First-principles data

Compound & Space group & Theory & Result \\
\hline
Y$_3$GeO$_7$ & #20 & r2SCAN shifted to the HSE06 gap & calculated onset above band gap 0.13 eV; onset of direct absorption at 10 per μm 2.17 eV; direct absorption at 589 nm 7.1 per μm; efficiency of an ideal solar cell 0.5 μm thick by direct absorption 26.2 % \\
BiCrPaO$_5$ & #15 & r2SCAN+U & electron mass (at 20° from [101]) 1.1 m_e; electron mass (along b) 1.7 m_e; electron mass (at 9° from [10−1]) 1.9 m_e \\
Na3InS3 & C2/c & r2SCAN+rVV10 & field gradient Vzz (In) 8.51 ×10²¹ V/m²; field gradient's asymmetry (In) 0.58; quadrupole coupling size (In) 159 MHz; highest NQR line (In) 25.8 MHz \\
Li2OsBr6 & P-31m & r2SCAN+rVV10 & energy above hull 3 meV/atom; cohesive energy 3.19 eV/atom; density 5.02 g/cm³; formation energy with spin-orbit coupling -0.896 eV/atom \\
SrFeRhO$_6$ & #149 & r2SCAN+U & electrons per atom (filled shells, Fe 3d) 5.6; band centre from the valence band top (filled shells, Fe 3d) -5.94 eV; electrons per atom (filled shells, Rh 4d) 6.6; band centre from the valence band top (filled shells, Rh 4d) -4.30 eV; electrons per atom (filled shells, O 2p) 4.9; band centre from the valence band top (filled shells, O 2p) -3.17 eV \\
YRu$_4$Sb$_{12}$ & #204 & DFT-r2SCAN & mean Bader basin volume (Y) 18.6 Å³; mean Bader basin volume (Ru) 19.4 Å³; mean Bader basin volume (Sb) 25.7 Å³ \\
Ta$_2$Rh$_5$Ge & #55 & DFT-r2SCAN & unscreened plasma energy of free electrons 2.59 eV; least unscreened plasma energy over polarisations 2.45 eV; lowest plasmon 14.65 eV; sunlight absorbed by an opaque piece 46 %; daylight through a 10 nm film 16 %; width of hyperbolic range 0.00 eV \\
Zr$_6$Ge$_2$Si & #189 & DFT-r2SCAN & mean Bader charge (Zr) 1.01 e; mean Bader charge (Ge) -1.91 e; mean Bader charge (Si) -2.26 e \\
Ba$_2$LaNbO$_6$ & #87 & DFT-r2SCAN & density 6.19 g/cm³ \\
thortveitite-type Sc2Ge2O7 & C2/m & DFT-r2SCAN & r2SCAN gap without the coupling 5.07 eV \\
CuAuTe2Se2 & P2/c & DFT-r2SCAN & field gradient Vzz (Se) -34.3 ×10²¹ V/m²; field gradient's asymmetry (Se) 0.55 \\
Sc5Ir6Ga & Immm & DFT-r2SCAN & interband ε2 (3 eV) 8.5; interband ε2 (5 eV) 18 \\